{"formula": "TiN (100), bare", "case": "TiI4 adsorbed on a full inhibitor layer of butanethiol (bound by BuSH → C4H9S* + ½ H2; 5.6 per nm²), less one molecule per cell,, 1.78 nm² supercell", "xc": "optB88-vdW//r2SCAN+rVV10", "remark": "not checked against measurements; the reference layer relaxed to a lower form", "energy of molecular adsorption, with negative values meaning bound [eV]": -0.73}
{"formula": "amorphous HfO2 with 6.7 OH per nm²", "case": "reaction InCp → In* + C5H5* (InCp = (cyclopentadienyl)indium), 1.19 nm² cell", "xc": "optB88-vdW//r2SCAN+rVV10", "remark": "r2SCAN+rVV10 missed its lab check on barriers; one patch of a glass that a learned potential made", "activation barrier from the adsorbed state [eV]": 0.63, "apparent activation energy relative to the separated reactants [eV]": -0.31}
{"formula": "α-cristobalite SiO2(101) with 4.9 NH2 per nm²", "case": "reaction N-H* + MoOCl4 → N-MoOCl3* + HCl, 1.63 nm² cell, gas at 10 Pa", "xc": "transition-state theory on rev-vdW-DF2//r2SCAN+rVV10", "remark": "this method missed its lab check on sticking probabilities; the adsorbed by-product has given its proton to another atom; the slab has a lower form; the surface is metastable, as it has a lower form", "log10(net TOF / s⁻¹) at 150 °C, without competing reactions": 2.3, "log10(net TOF / s⁻¹) at 250 °C, without competing reactions": 1.6, "log10(net TOF / s⁻¹) at 350 °C, without competing reactions": 1.1, "log10(net TOF / s⁻¹) at 450 °C, without competing reactions": 0.8}
{"formula": "clean W(110)", "case": "reaction MoCl5 → MoCl4* + Cl* at a full inhibitor layer of 1-octanethiol (bound by OctSH → C8H17S* + ½ H2; 6.1 per nm²), 1.48 nm² periodic slab, gas held at 10 Pa", "xc": "transition-state theory on optB88-vdW//r2SCAN+rVV10", "remark": "not checked against measurements; from a constrained structure, not a true saddle; the adsorbed precursor is ionized, so this holds only at about one per cell; the final products' energy is unknown; the top may be a constrained point on the way into the layer; with estimated vibrations", "log10(net TOF / s⁻¹) at 250 °C, without competing reactions": -44.1, "log10(net TOF / s⁻¹) at 400 °C, without competing reactions": -34.5, "log10(net TOF / s⁻¹) at 550 °C, without competing reactions": -28.5}
{"formula": "clean Cu(111)", "case": "reaction Ru(EtCp)2 → C14H17Ru* + H* (by C-H scission; Ru(EtCp)2 = bis(ethylcyclopentadienyl)ruthenium) at a full inhibitor layer of 1,2,4-triazole (bound by triazole → C2H2N3* + ½ H2; 5.4 per nm²), less one molecule per cell,, 1.48 nm² supercell", "xc": "r2SCAN+rVV10", "remark": "not checked against measurements; an unconfirmed saddle; the inhibitors move aside, over an unknown barrier", "apparent activation energy relative to the separated reactants [eV]": 1.33, "activation barrier from the adsorbed state [eV]": 2.09, "shift of the transition-state energy by the inhibitor, inhibited less uninhibited surface, each at its best site [eV]": 1.37}
{"formula": "clean Ru(10-10)", "case": "reaction [C6H5N]H* + Hf(NMe2)4 → [C6H5N]Hf(NMe2)3* + HNMe2 (Hf(NMe2)4 = tetrakis(dimethylamido)hafnium) at a full inhibitor layer of aniline (bound by aniline → C6H6N* + ½ H2; 3.3 per nm²), 0.92 nm² supercell", "xc": "r2SCAN+rVV10", "remark": "r2SCAN+rVV10's magnetism here may be an artefact", "q_Bader of the reacting H atom at the transition state [e]": 0.47, "q_Bader of the reacting Hf atom at the transition state [e]": 2.44}